Within PET-OMAD-S (machine-learned potential), K2MgCdSb2 (P-4m2) is found to have an enthalpy of formation of -0.51 eV atom⁻¹.